First-principles data

Within a collision-limit estimate on r2SCAN-D4//PBE0-D3(BJ), the gas-phase reaction Mo(cod)(CO)4 → Mo(cod)(CO)3 + CO (cod: 1,5-cyclooctadiene) (remark: not checked against measurements) is found to have a log10 of an upper bound on the high-pressure rate constant in s⁻¹ (200 °C) of 1.0, a log10 of an upper bound on the high-pressure rate constant in s⁻¹ (300 °C) of 4.0 and a log10 of an upper bound on the high-pressure rate constant in s⁻¹ (400 °C) of 6.2.

gaseous AsOF2 (name: difluorooxoarsenic) was studied in binary-encounter-Bethe (BEB) theory on Hartree-Fock orbitals with an ωB97M-V threshold (remark: not checked against measurements; its ionization threshold is unsure), where its peak total electron-impact ionization cross section equals 5.68 Å² and its electron energy at the peak of the ionization cross section equals 106 eV.

Within r2SCAN with HSE06 band edges, Cl_Ge in Ge (remark: an unsure finite-size correction; spin-orbit coupling matters here, and is left out; a charge may not be stable; not converged with the cell's size; this method missed its lab check) is found to have a transition level above valence band (0/-1) of 0.43 eV and a transition level below conduction band (0/-1) of 0.33 eV.

An N atom (bonded to 2 H and C) of intact adsorbed aniline on TaN(100) (cubic, clean, distorted) (surface concentration Γ = 0.65 nm⁻²) was studied in PBEsol ΔSCF on r2SCAN+rVV10 geometries (remark: not checked against measurements; the thin slab distorts; the surface is metastable, as it has a lower form; the slab is probably too thin, so it may be 0.4 eV off), where its core-level N 1s binding-energy shift (relative to N bonded to 2 H and C in gaseous aniline, after adding the adsorbate-free surface's work function) equals -1.67 eV.

perovskite-type SrTiO3 in which lanthanum replaces 1 of the strontium atoms and aluminum replaces 1 of the titanium atoms in 4 formula units (single-domain (110) film at 0 K, biaxial strain of +2%, lowest-energy atomic arrangement found, space group P1, pseudocubic basis with a ≤ b, constant-strain values) was studied in DFT-PBEsol (remark: the same calculation in r2SCAN+rVV10 missed its lab check; functionals disagree on how polar it is; for one orientation of the dopants; seems to include a switch that may be irreversible; the cell is polar, so this may be a frozen ferroelectric's response; r2SCAN+rVV10 missed a lab check of how strain shifts anatase's soft mode; omits the quantum motion that keeps real SrTiO3 non-polar), where its polarization induced by 1 MV/cm (normal to the film, in the softer sense) equals 17.44 μC/cm² and its energy density stored at 1 MV/cm (normal to the film, in the softer sense) equals 4.52 J/cm³.

gaseous RhCp(cod) (name: (1,5-cyclooctadiene)(cyclopentadienyl)rhodium) was studied in B2GP-PLYP-D3(BJ)//ωB97X-D3(BJ) (remark: not checked against measurements), where its vertical ionization energy equals 7.04 eV and its adiabatic ionization energy equals 6.74 eV.

Within scalar-relativistic r2SCAN, the isolated neutral As–Cs diatomic system (unrestricted formalism, lowest electronic state obtained) is found to have an expectation value of S² (2.2 Å apart) of 0.00, an expectation value of S² (2.4 Å apart) of 0.00, an expectation value of S² (2.6 Å apart) of 2.01 and an expectation value of S² (2.8 Å apart) of 2.01.

Within r2SCAN+rVV10//rev-vdW-DF2, CHCCCH adsorbed on Ru(10-15) (remark: the same calculation in rev-vdW-DF2 missed its lab check on binding energies) is found to have a harmonic free energy of adsorption at 10 Pa (200 °C) of -4.07 eV, a harmonic free energy of adsorption at 10 Pa (300 °C) of -3.78 eV and a harmonic free energy of adsorption at 10 Pa (400 °C) of -3.50 eV.

a pseudomorphic Pd overlayer on Al(100) was studied in rev-vdW-DF2 (remark: the same calculation in r2SCAN+rVV10 missed its lab check on wetting), where its energy per atom to add monolayer 1 from the unstrained bulk metal (negative if it wets) equals -0.99 eV, its energy per atom to add monolayer 2 from the unstrained bulk metal equals 0.18 eV, its energy per atom to add monolayer 3 from the unstrained bulk metal equals 0.08 eV, its change in surface energy from the first monolayer, against the bulk metal equals -1.93 J/m², its binding energy per atom of the first monolayer against free atoms (positive if bound) equals 5.01 eV and its energy per atom to bury the first monolayer under the substrate's top layer equals -0.40 eV.

orthorhombic Y3Os8B6 (#69) (r²SCAN geometry, a < b < c setting) was studied in HSE06 + Boltzmann transport with a constant mean free path (remark: the same calculation in r2SCAN missed its lab check), where its apparent carrier density from the size of the mean Hall coefficient at 295 K equals 2.40 ×10²² cm⁻³ and its Hall mobility at 295 K per nm of mean free path equals 1.44 cm²/(V s).

gaseous HCOCl (name: formyl chloride) was studied in B2GP-PLYP-D3(BJ)//ωB97X-D3(BJ), where its vertical ionization energy equals 11.70 eV and its adiabatic ionization energy equals 11.44 eV.

Within harmonic transition-state theory on r2SCAN+rVV10//rev-vdW-DF2, the reaction NH3* + O* → NH2* + OH* on Si-terminated TaSi2(10-12) (remark: the same calculation in rev-vdW-DF2 missed its lab check on barriers; the barrier may be too low, as DFT didn't follow the whole path) is found to have a log10 of the backward rate constant in s⁻¹ (300 °C, per site at unit coverages) of 5.9.

Within r2SCAN + spin-orbit coupling + Boltzmann transport, Ti2InC (P63/mmc) (remark: the same calculation in r2SCAN missed its lab check) is found to have a phonon-limited resistivity at 373 K (along a) of 11.7 μΩ cm, a phonon-limited resistivity at 373 K (along c) of 57.9 μΩ cm and a phonon-limited resistivity at 373 K (averaged over directions) of 15.9 μΩ cm.

Within DFT-PBEsol, the Al vacancy on La-terminated C15 Al2La(100) (ideal cut, lowest-energy termination) (remark: the same calculation in r2SCAN missed its lab check on pure metals' adatoms; its lowest form is La vacancy plus La on Al's site; this ideal face wouldn't be stable in equilibrium) is found to have a migration barrier (along the faster of two perpendicular surface axes) of 0.88 eV, an activation energy of diffusion, formation plus migration (along the faster of two perpendicular surface axes, stoichiometric crystal at 300 °C) of 1.27 eV, a migration barrier counted from the lowest metastable state on its path (along the faster of two perpendicular surface axes) of 0.57 eV, a migration barrier (along the slower of two perpendicular surface axes) of 1.88 eV, an activation energy of diffusion, formation plus migration (along the slower of two perpendicular surface axes, stoichiometric crystal at 300 °C) of 2.27 eV and a migration barrier counted from the lowest metastable state on its path (along the slower of two perpendicular surface axes) of 1.57 eV.

Within ωB97M-V//ωB97X-D3(BJ), the gas-phase dissociation InCl(OiPr) → In(OiPr) + Cl (remark: not checked against measurements) is found to have a bond dissociation energy at 0 K of 2.06 eV.

Within HSE06 on r2SCAN+rVV10 geometries, w-AlN:In with In at 8.33% of cation sites ((0001) film biaxially strained by +1%, one Al44In4N48 SQS, P reversal in 48 f.u., lowest path found, path unconstrained) is found to have a calculated band gap (at the transition state) of 4.38 eV.

Within r2SCAN-D4/SMD//B3LYP-D4, the aqueous Ge(OH)3-Cl + OH⁻ reaction (Ge-Cl bond broken) (microsolvated by 3 extra waters, 1 mol/L etchant, associative route) (remark: this method missed its lab check; the change with temperature is unreliable) is found to have a log10 of the Eyring rate per bond in s⁻¹ (80 °C, 1 mol/L of etchant) of 8.2.

the gas-phase reaction TeHPh → Te + C6H6 was studied in PBE0-D3(BJ) (remark: not checked against measurements; the products need a change of spin), where its activation enthalpy at 298 K (one step) equals 123.5 kJ/mol and its activation entropy at 298 K and 1 bar (one step) equals -14 J/(mol K).

Within LAK on r2SCAN geometries, a Ga atom (bonded to 5 O at 1.88 to 1.99 Å) in amorphous Ga2O3 (a-Ga2O3) (quenched, defect-free, sample ID 4) (remark: such values missed their lab check; a learned potential made the glass) is found to have a quadrupole coupling C_Q of ⁷¹Ga of 14.8 MHz.

The etch step (*O)SiCl3 + HCl(g) + H2O(g) → *OH + H2O(g) + SiCl4(g) (HCl breaking the last Si-O back bond, with H2O as the proton's relay; once the site has reacted with 2 HCl) on a-SiO2 with 4.1 surface OH sites per nm² (at the Si atom initially bonded to one O (1.61 Å) and three Cl (2.01, 2.03, 2.04 Å), 1.61 Å bond cleaved, 1.45 nm² surface cell) was studied in r2SCAN+rVV10 (remark: not checked against measurements; a proton is already shared or passed in the adsorbed state; one patch of a glass that a learned potential made; one site of one small amorphous model; the surface is metastable, as it has a lower form), where its co-adsorption energy of both molecules before reaction (negative if bound) equals -1.19 eV.

the isolated neutral Fe–Xe diatomic system (lowest-energy state found, classical scattering from the repulsive branch, as a function of c.m. collision energy) was studied in scalar-relativistic PBE0 (remark: not checked against measurements), where its momentum-transfer cross section (at 100 eV) equals 4.51 Å², its momentum-transfer cross section (at 300 eV) equals 2.81 Å², its momentum-transfer cross section (at 1000 eV) equals 1.52 Å² and its momentum-transfer cross section (at 3000 eV) equals 0.799 Å².

Within r2SCAN+rVV10//rev-vdW-DF2, the reaction SiHF2* → SiF2* + H* on Co/Si-terminated CoSi(100) (remark: not checked against measurements; the slab's lower magnetic state isn't used) is found to have a reaction energy (each species adsorbed separately) of 0.42 eV.

the gas-phase reaction Ga(OMe)3 + H2O → Ga(OH)(OMe)2 + MeOH was studied in transition-state theory on r2SCAN-D4//PBE0-D3(BJ) (remark: not checked against measurements; the saddle lies below the separated products; the reactants first form a complex; the barrier from the reactants' complex may be much higher; at the collision or kT/h limit), where its log10 of the rate per molecule in s⁻¹ under 100 Pa of the co-reactant (200 °C) equals 7.0.

single Ti atom on freestanding single-vacancy (SV) graphene, one C atom removed was studied in r2SCAN+rVV10 (remark: this method missed its lab check), where its binding energy (at its deepest site, against the free atom, positive if bound) equals 7.64 eV, its energy relative to the free atom (at the transition state for passing through) equals -3.86 eV, its energy relative to bulk Ti (at its deepest site) equals -2.76 eV, its energy relative to bulk Ti (at the transition state for passing through) equals 1.01 eV, its energy relative to an adatom on the pristine sheet (at its deepest site) equals -6.14 eV and its energy relative to an adatom on the pristine sheet (at the transition state for passing through) equals -2.36 eV.